| Formula | Symmetry | Theory | Result |
|---|---|---|---|
| Ba₄AsO₆ | R3̄c, No. 167 | HSE06 | formation energy -2.18 eV/atom |
| TaCo₂B | P2₁/c, No. 14 | PBEsol | volume 10.4 Å³/atom |